{"formula": "NiSi2–Si junction (type A, Pt layer first, P fraction 1/3 in atomic layer 0, doping density N = 3 × 10²⁰ cm⁻³)", "xc": "Our DFT code (LDA)", "electron barrier height [eV]": 0.209, "work of separation [J/m²]": 2.47, "depth of the Fermi level E_F inside the slab's energy bands [eV]": 0.00, "log₁₀ ρ_c (p-type) [Ω cm²]": -8.88}
{"formula": "La contact to GaP(110) with 2 monolayers of interfacial AlP", "xc": "Our DFT code (PBE)", "electron barrier height [eV]": 1.42, "log₁₀ D(E_midgap) [per eV and cm²]": 13.48, "work of separation [J/m²]": 2.07, "S parameter for Fermi-level pinning": 0.11}
{"formula": "Ag–BeTe–Ge(110) junction with 3 atomic planes of BeTe", "xc": "Our DFT code (LDA)", "electron barrier height [eV]": 0.768, "work of separation [J/m²]": 1.31, "S parameter for Fermi-level pinning": 0.20}
{"formula": "Al–GaP(110) junction with its 2-plane AlP interlayer terminated by As on the Al side", "xc": "Our DFT code (r2SCAN)", "electron barrier height [eV]": 1.36}
{"formula": "Rh–Si–GaP(110) junction with 3 atomic planes of Si", "xc": "Our DFT code (PBE)", "electron barrier height [eV]": 1.62, "log₁₀ D(E_midgap) [per eV and cm²]": 13.27, "work of separation [J/m²]": 2.56}
{"formula": "BO2-terminated Ir/BaZrO3 interface at −1% strain with Ti in the interfacial region of the oxide", "xc": "Our DFT code (LDA)", "electron barrier height [eV]": 0.947, "work of separation [J/m²]": 3.93}
{"formula": "Ti–GaP(110) junction with its 3-plane ZnS interlayer terminated by H on the Ti side", "xc": "Our DFT code (LDA)", "electron barrier height [eV]": 1.73, "log₁₀ D(E_midgap) [per eV and cm²]": 12.53, "work of separation [J/m²]": 1.77}
{"formula": "type-B CoSi2/Si interface at a doping concentration of 3 × 10²⁰ cm⁻³", "xc": "Our DFT code (PBE)", "electron barrier height [eV]": 0.385, "work of separation [J/m²]": 2.79, "depth of the Fermi level E_F inside the slab's energy bands [eV]": 0.00, "log₁₀ ρ_c (p-type) [Ω cm²]": -8.98}
{"formula": "Au contact to GaP(110) with 3 monolayers of interfacial ZnS", "xc": "Our DFT code (PBE)", "electron barrier height [eV]": 1.76, "log₁₀ D(E_midgap) [per eV and cm²]": 12.88, "work of separation [J/m²]": 0.899}
{"formula": "Al on 3-plane GaP on Si(110)", "xc": "Our DFT code (r2SCAN)", "electron barrier height [eV]": 0.833}
{"formula": "Pd contact to InP(110) with 2 monolayers of interfacial MgS", "xc": "Our DFT code (r2SCAN)", "electron barrier height [eV]": 1.02}
{"formula": "Ca contact to InP(110) with 3 monolayers of interfacial MgS", "xc": "Our DFT code (r2SCAN)", "electron barrier height [eV]": -0.399}
{"formula": "Lu3Si5/Si interface at a doping concentration of 3 × 10²⁰ cm⁻³", "xc": "VASP (PBE)", "electron barrier height [eV]": -0.00183, "depth of the Fermi level E_F inside the slab's energy bands [eV]": 0.0018, "base-10 logarithm of the contact resistivity to n-type material [Ω cm²]": -9.40, "log₁₀ ρ_c (p-type) [Ω cm²]": -8.39}
{"formula": "Pd on 2-plane MgSe on InP(110)", "xc": "Our DFT code (PBE)", "electron barrier height [eV]": 1.02, "log₁₀ D(E_midgap) [per eV and cm²]": 13.33, "work of separation [J/m²]": 0.879}
{"formula": "Zr3Si5–Si junction (Al fraction 3/3 in atomic layer 1, doping density N = 3 × 10²⁰ cm⁻³)", "xc": "VASP (PBE)", "electron barrier height [eV]": 0.225, "depth of the Fermi level E_F inside the slab's energy bands [eV]": 0.00, "log₁₀ ρ_c (p-type) [Ω cm²]": -8.76}
{"formula": "Ti–BeTe–Si(110) junction with 1 atomic planes of BeTe", "xc": "Our DFT code (PBE)", "electron barrier height [eV]": 0.731, "work of separation [J/m²]": 1.12, "S parameter for Fermi-level pinning": 0.17}